cubic TaGe (space group F-43m) by GGA-PBEsol (remark: without LO-TO splitting) → highest-frequency Γ mode without LO–TO splitting 244 cm⁻¹